First-principles data

unsupported (001) nanosheet comprising 6 cationic layers of m-Hf0.5Zr0.5O2 (P21/c), alternating Hf and Zr planes, 2×1 supercell, clean surfaces / HSE06 on r2SCAN+rVV10 geometries (remark: not checked against measurements) / E_surf (mean of both faces): 1.53 J m-2 / energy with respect to the bulk monoclinic (P21/c) phase: 422.8 meV per cation / energy of the parent bulk crystal relative to the bulk monoclinic (P21/c) phase: 0.1 meV per cation / magnitude of the vacuum-level offset between the two faces: 0.53 eV
Pca2_1 HfO2 (010) slab in vacuum (8 cation layers), polar along c, both faces bare / PBEsol on r2SCAN+rVV10 geometries (remark: not checked against measurements) / E_surf (mean of both faces): 1.92 J m-2 / energy with respect to the bulk monoclinic (P21/c) phase: 453.4 meV per cation / energy of the parent bulk crystal relative to the bulk monoclinic (P21/c) phase: 60.0 meV per cation / magnitude of the vacuum-level offset between the two faces: 0.00 eV
Pca2_1 ZrO2 (001) slab in vacuum (4 cation layers), polar c axis, F⁻ adsorption on the positive face and F-for-O substitution on the negative face, 1 of each per 27 Å² surface cell / LDA on r2SCAN+rVV10 geometries (remark: not checked against measurements) / E_surf (mean of both faces, relative to the crystal and free HF and H2O at 0 K): 1.09 J m-2 / relative energy ΔE with the bulk m-phase (P21/c) and isolated HF and H2O at 0 K as reference states: 494.6 meV per cation / energy of the parent bulk crystal relative to the bulk monoclinic (P21/c) phase: 40.1 meV per cation / vacuum level on the side the polarization points toward minus that on the opposite side: -1.06 eV